{"formula": "monoclinic AgBa₂B₂S₆", "sg": "C2/m", "xc": "TM", "density of states within about 0.4 eV of the Fermi energy [states/eV per atom]": 0.140}
{"formula": "orthorhombic Mo₂TaSi₆", "sg": "C222", "case": "neutral V_{Ta} center, 36-atom simulation cell", "xc": "PBEsol", "density of states within about 0.4 eV of the Fermi energy [states/eV per atom]": 0.317}
{"formula": "orthorhombic BiCu₃Se₄", "sg": "Pmn2₁", "case": "Zn_{Cu} center (site 1 of 2), 1-in-12 replacement", "xc": "r2SCAN", "density of states within about 0.4 eV of the Fermi energy [states/eV per atom]": 0.600}
{"formula": "orthorhombic Cu₃Sr₂O₅", "sg": "Cmmm", "case": "Br_{O} center (site 1 of 3), doped with 10% bromine", "xc": "HISS", "density of states within about 0.4 eV of the Fermi energy [states/eV per atom]": 0.088}
{"formula": "hexagonal PdBaP", "sg": "P-6m2", "case": "neutral V_{Ba} center, 24-atom simulation cell", "xc": "HSEsol", "remark": "doubtful", "density of states within about 0.4 eV of the Fermi energy [states/eV per atom]": 0.546}
{"formula": "tetragonal AlZn", "sg": "P4/nmm", "xc": "HSE06", "remark": "doubtful", "density of states within about 0.4 eV of the Fermi energy [states/eV per atom]": 0.298}
{"formula": "orthorhombic Ag₅Cu₃Pd", "sg": "Imm2", "xc": "PBEsol", "density of states within about 0.4 eV of the Fermi energy [states/eV per atom]": 0.272, "mixing energy relative to PdCu₈ and PdAg₈ in the I4/mmm structure [meV per atom]": 67.42}
{"formula": "trigonal Zr₂C", "sg": "P-3m1", "xc": "LDA", "density of states within about 0.4 eV of the Fermi energy [states/eV per atom]": 0.845}
{"formula": "tetra-auricupride (CuAu)", "xc": "LDA", "density of states within about 0.4 eV of the Fermi energy [states/eV per atom]": 0.288}
{"formula": "tetragonal MoTa", "sg": "I4/mmm", "xc": "r2SCAN+SOC", "density of states within about 0.4 eV of the Fermi energy [states/eV per atom]": 0.649}
{"formula": "monoclinic BiSn₅Mg₆", "sg": "C2/m", "case": "Sb_{Sn} center (site 3 of 3), 1-in-10 replacement", "xc": "LDA", "density of states within about 0.4 eV of the Fermi energy [states/eV per atom]": 0.435}
{"formula": "monoclinic Zr₃Hf₂C₂N₃", "sg": "Cm", "case": "neutral Zr_{Hf} center (next to 6 N), 30-atom simulation cell", "xc": "rev-vdW-DF2", "density of states within about 0.4 eV of the Fermi energy [states/eV per atom]": 0.231}
{"formula": "TaIrSi", "sg": "P21/m", "case": "Zn substituting for Si (next to 5 Ir and 4 Ta), 1 in 12", "xc": "r2SCAN+SOC", "density of states within about 0.4 eV of the Fermi energy [states/eV per atom]": 0.388}
{"formula": "tetragonal Zn₄YSr₃", "sg": "P4/mmm", "xc": "optPBE-vdW", "density of states within about 0.4 eV of the Fermi energy [states/eV per atom]": 0.709}
{"formula": "rhombohedral NbZr₄C₅", "sg": "R-3m", "case": "N_{C} center (site 1 of 3), doped with 2.86% nitrogen", "xc": "PBEsol", "density of states within about 0.4 eV of the Fermi energy [states/eV per atom]": 0.237}
{"formula": "hexagonal AlNi₃YB", "sg": "P6/mmm", "case": "neutral Al_{Y} center (next to 6 B, 12 Ni and 2 Y), 36-atom simulation cell", "xc": "HSE06", "density of states within about 0.4 eV of the Fermi energy [states/eV per atom]": 0.401}